## BeHfSi (P63/mmc, hexagonal), spin-orbit: if heavy
the Boltzmann equation for a metal (r2SCAN, scaled by Ziman's formula, with PBEsol's spin-orbit correction) results
Ziman resistivity ρe-ph at T = 77 K (r²SCAN plus SOC correction, if any): 2.27 μΩ·cm

## PdPt2Be6 (C222), spin-orbit: if heavy
the Boltzmann equation for a metal (r2SCAN, scaled by Ziman's formula, with PBEsol's spin-orbit correction) results
Ziman resistivity ρe-ph at T = 77 K (r²SCAN plus SOC correction, if any): 2.13 μΩ·cm

## Al4Cd3MgAc2 (P-4m2, tetragonal), spin-orbit: if heavy
the Boltzmann equation for a metal (r2SCAN, scaled by Ziman's formula, with PBEsol's spin-orbit correction) results
Ziman resistivity ρe-ph at T = 77 K (r²SCAN plus SOC correction, if any): 2.67 μΩ·cm